DFT results

## zero-bias MIM junction of FE Hf0.5Zr0.5O2(001) (Pca2_1) with W(110) on both sides, 8-cation-plane ordered-alloy film, bcc W electrodes strained to the film's in-plane lattice, abrupt monodomain model, P referenced to cubic fluorite, top electrode's interfacial plane replaced by Ta, polarization directed toward the top interface
r2SCAN+rVV10 results
remark: not checked against measurements
change of the top interface's conduction-band barrier relative to the unmodified interface: -0.63 eV